Computed values

Calculations on the reaction Ru(CH3NC(CH3)NCH2)(Me-amd)* → Ru(Me-amd)* + CH3NC(CH3)NCH2* on Ru(10-11) (Me-amd: N,N'-dimethylacetamidinate) with r²SCAN+rVV10//rev-vdW-DF2 (remark: the same calculation in rev-vdW-DF2 missed its lab check; the barrier may be too low, as DFT didn't follow the whole path) yield an E<sub>TS</sub> − E<sub>IS</sub>, with the adsorbed reactant as initial state of 1.28 eV.